Computed values

Ca1 Nb1 O6 Sr1 Ti1 in Pmmm by r²SCAN+rVV10 (remark: doubtful: it includes the strain energy of another functional's geometry) => ΔE_mix vs. P4/mmm Sr2NbTiO6 and P4/mmm Ca2NbTiO6 1.244 meV/atom